Crystal  Case  Functional  Entropy at 298 K and 1 bar relative to the separated reactants [J/(mol K)]  Co-Zn distance (additional bond between the two reactants) [Å]  Co-Zn Mayer bond order (additional bond between the two reactants)  N-Zn distance (additional bond between the two reactants) [Å]  N-Zn Mayer bond order (additional bond between the two reactants)  Total Hirshfeld charge on the first reactant's atoms [e]
intermediate of the gas-phase ligand exchange Co(Me-amd)2 + Zn(C2H5)2 → Co(Me-amd)(C2H5) + Zn(Me-amd)(C2H5)  quartet, with both the old and the new bonds; Me-amd: N,N'-dimethylacetamidinate  ωB97X-D3(BJ)  -208.8  2.46  0.18  2.27  0.21  0.06